DFT results

* NbVAu (Cmmm): PET-OMat-S (machine-learned potential) bulk modulus B 171 GPa
* MgCd<sub>3</sub>S<sub>3</sub>Se (P3m1), neutral S vacancy (V<sub>S</sub>) (site 1 of 3), 32-atom simulation cell, with respect to the elemental phases: HSE06 (remark: doubtful: it includes the strain energy of another functional's geometry) defect formation enthalpy ΔH<sub>f</sub> 3.86 eV
* Hf4SnSe9Te (Cm): HSE06+D3 calculated band gap 0.56 eV
* intermetallic Hf<sub>2</sub>CrRh(110) slab (P4/mmm), 9.0 Å thick: r2SCAN net spin moment 0.60 Bohr magnetons per atom
* strontium iridium cobalt silicide (SrIrCoSi<sub>2</sub>) (I-4m2), (100)-oriented surface, 4.0 Å thick: SevenNet-0 (machine-learned potential) γ<sub>surf</sub> 1.18 J/m2
* intermetallic Ti<sub>2</sub>Ru(010) slab (Cmcm), 13.2 Å thick: HSE06 (remark: doubtful: it includes the strain energy of another functional's geometry) γ<sub>surf</sub> 2.74 J/m2
* NaYSSe (R3m): PBEsol E<sub>form</sub> -1.81 eV atom⁻¹
* calcium platinum palladium silicide (Ca<sub>2</sub>PtPd<sub>3</sub>Si<sub>4</sub>) (P-4m2), neutral Pt on the Si site (Pt<sub>Si</sub>) (site 1 of 3), periodic cell with 40 atoms: WC D(E) averaged from about 0.4 eV below to about 0.4 eV above E<sub>F</sub> 0.471 states/eV per atom